Within DD-PBE0 on HSE06 geometries, F at the N position paired with Mg at the Ga position in wurtzite gallium mononitride (charge 0, spin 1/2, about C1 symmetry, nucleus: Ga with 4 N at 1.94 to 1.95 Å, 3.14 Å from the atom with the most spin) (remark: this charge is never the stable one; the isotropic part lacks core polarization) is found to have a Fermi contact term for ⁶⁹Ga of 74.9 MHz and a ⁶⁹Ga anisotropic hyperfine parameter b (A∥ = a + 2b) of 3.36 MHz. Within PBEsol on HSE06 geometries, Be at the Ga position paired with Li at an interstitial site in beta-gallia [C2/m] (charge +1, spin 1/2, on the Ga site with 4 O at a mean 1.84 Å, about Cs symmetry, nucleus: Ga with 4 O at 1.82 to 1.89 Å, 4.25 Å from the atom with the most spin, mean of 2 alike) (remark: the isotropic part lacks core polarization) is found to have a Fermi contact term for ⁶⁹Ga of -11.0 MHz and a ⁶⁹Ga anisotropic hyperfine parameter b (A∥ = a + 2b) of 1.13 MHz.